Calculated properties

Formula	Case	Functional	Remark	Isotropic ⁶⁹Ga hyperfine coupling a [MHz]	Axial ⁶⁹Ga hyperfine coupling b (A∥ = a + 2b) [MHz]
gallium mononitride	(V_N–Sc_Ga) defect complex, charge -1, spin 1, about Cs symmetry, nucleus: Ga with 4 N at 1.92 to 1.95 Å, 5.42 Å from the atom with the most spin, mean of 2 alike	r2SCAN on HSE06 geometries	the ground state is unsure; the isotropic part lacks core polarization; in a test radical the isotropic part was over 25% off the all-electron value	41.4	2.10